DFT results

Compound; Symmetry; Method; V/N [Å^3/atom]
MgGaInO4; R3m, no. 160; MACE-MPA-0 (machine-learned potential); 12.1
AlGa3N2AsP; Cm, no. 8; PET-OMat-S (machine-learned potential); 16.3
Ni2PdVGe2; P4mm, no. 99; GGA-PBEsol; 13.1
LiSbSe2; P2_1/m, no. 11; GGA-PBE; 24.8